Simulation summary

hybrid DFT (HSE06) gives HfLu2MgO6 (#148) a calculated least direct gap of 6.18 eV.
DFT (r2SCAN) predicts that Al2BRu2Y (#123) has a volume of 16 Å³ per atom.
DFT (r2SCAN) predicts that Ge3Mn2O18Sr6Ti (#156) has a bulk modulus of 192 GPa.
DFT (r2SCAN) gives a neutral Mn vacancy defect in MnNa2Pt3 (#166) (Mn-rich chemical potentials) a formation energy of 1.3 eV.
r²SCAN+rVV10 gives Pb2MgSe3 (P-3m1) a volume of 26 Å³ per atom.
DFT (r2SCAN) predicts that Fe6Ge6Mn (#191) has a density of 7.76 g/cm³, an energy above competing phases of 37 meV/atom, a cohesive energy of 4.23 eV/atom and a states at Fermi level of 0.40 per eV per atom.
DFT (r2SCAN) predicts that PS4Zr3 (0001) (#194) has a surface energy of 0.0 J/m².
r²SCAN+rVV10 predicts that BaBi2O24Ru8 (#148) has a shear modulus of 39 GPa and a Young's modulus of 102 GPa.